DFT results

Compound & System & Theory & ¹⁴N HFC principal value Aii (lowest in magnitude) [MHz] & ¹⁴N principal hyperfine coupling constant (middle by magnitude) [MHz] & Largest-magnitude principal value of the ¹⁴N hyperfine tensor [MHz] & Core contribution to A_iso(¹⁴N) [MHz] \\
\hline
w-AlN & Hf-on-Al substitution neighboring a Ca-on-Al substitution, charge -1, spin 1/2, about C1 symmetry, nucleus: N with 4 Al at 1.87 to 1.90 Å, 3.59 Å from the atom with the most spin & hybrid DFT (HSE06) & 18.7 & 18.7 & 23.1 & -0.97 \\